Simulation summary

1. Pt3Ni2Au (P4/mmm, #123): r²SCAN (remark: doubtful; without LO-TO splitting) highest optical phonon frequency at Γ 242 cm^-1